cubic titanium cobalt silicide TiCoSi [F-43m, cubic] was studied in DFT (PBEsol), where its lowest optical phonon at the zone centre (negative if imaginary) equals 213.5 cm⁻¹.
rhombohedral lutetium tin selenide Lu₂SnSe [R-3m, rhombohedral] was studied in HSE06 hybrid DFT, where its lowest optical phonon at the zone centre (negative if imaginary) equals 83.58 cm⁻¹.
Within MACE-MPA-0 (machine-learned potential), YMn2B2 [I4/mmm] is found to have a lowest optical phonon at the zone centre (negative if imaginary) of 163.6 cm⁻¹.
monoclinic BaMg₂Si₂O₇ [C2/c, monoclinic] ((001)-plane biaxial strain: +4.5%) was studied in rigid-ion Morse (force field), where its lowest optical phonon at the zone centre (negative if imaginary) equals 32.87 cm⁻¹.
Within r2SCAN meta-GGA, orthorhombic MnFe₃PdPt₅ intermetallic [Pmm2, orthorhombic] (remark: not the ground state) is found to have a lowest optical phonon at the zone centre (negative if imaginary) of 41.91 cm⁻¹.
Within DFT (PBEsol), Cu4AgAl [C2/m] is found to have a lowest optical phonon at the zone centre (negative if imaginary) of 109.4 cm⁻¹.
orthorhombic indium gallium nitride In₂GaN₃ [Immm, orthorhombic] was studied in DFT (PBEsol), where its lowest optical phonon at the zone centre (negative if imaginary) equals -148.2 cm⁻¹.
tetragonal Ti₂WAl intermetallic [P4/mmm, tetragonal] was studied in DFT (PBEsol), where its lowest optical phonon at the zone centre (negative if imaginary) equals 190.1 cm⁻¹.
Within MACE-MPA-0 (machine-learned potential), tetragonal LaCoBi₂ intermetallic [P4/nmm, tetragonal] is found to have a lowest optical phonon at the zone centre (negative if imaginary) of -37.10 cm⁻¹.
Within DFT (PBEsol), Al5GaN5As [P1] is found to have a lowest optical phonon at the zone centre (negative if imaginary) of 157.7 cm⁻¹.
trigonal Sn₂Si₅C [P3m1, trigonal] was studied in MACE-MPA-0 (machine-learned potential), where its lowest optical phonon at the zone centre (negative if imaginary) equals 40.19 cm⁻¹.
monoclinic titanium cadmium iodide Ti₂CdI₄ [C2/m, monoclinic] was studied in DFT (PBEsol), where its lowest optical phonon at the zone centre (negative if imaginary) equals 19.69 cm⁻¹.
monoclinic manganese selenide Mn₂Se₃ [P2₁/m, monoclinic] was studied in MACE-MPA-0 (machine-learned potential), where its lowest optical phonon at the zone centre (negative if imaginary) equals 63.10 cm⁻¹.
Within MACE-MPA-0 (machine-learned potential), rhombohedral scandium platinum nickel germanide Sc₄PtNi₂Ge [R-3m, rhombohedral] is found to have a lowest optical phonon at the zone centre (negative if imaginary) of 54.75 cm⁻¹.
HfNb2Mo [Immm] was studied in MACE-MPA-0 (machine-learned potential), where its lowest optical phonon at the zone centre (negative if imaginary) equals 121.4 cm⁻¹.
Fe3Cu4 [R3] was studied in EAM (force field), where its lowest optical phonon at the zone centre (negative if imaginary) equals 125.5 cm⁻¹.